DFT results

As2BiSb3Y6 (space group P-1)
functional: HSE06
electronic density of states near the Fermi level (within about 0.4 eV): 0.091 states/eV per atom